Calculated properties

r2SCAN meta-GGA predicts that thiospinel CuIr2S4 has a formation energy of -0.49 eV per atom. HSE06, with r2SCAN's spin-orbit correction gives Ba5Bi2O2 (Cc) (wavelength: 850, thickness: 1500, diameter: 30, bias: 3, gap: HSE06, bands: hse06) a calculated band gap in the photodiode of 0.94 eV. Boltzmann equation in r2SCAN+rVV10 gives PrGaTe2 (Cmcm) (temperature: 300) a mean width of the phonons, as a share of their frequency, at 300 K by the Boltzmann equation in r2SCAN of 1.06 % and a share of the lattice thermal conductivity that is tunnelling between modes at 300 K by the Boltzmann equation in r2SCAN of 2.04 %. r2SCAN, intrinsic part, bands filled at 300 K predicts that Hf5Sb3N (P6_3/mcm) has a spin Hall conductivity in r2SCAN of -764 ħ/e S/cm.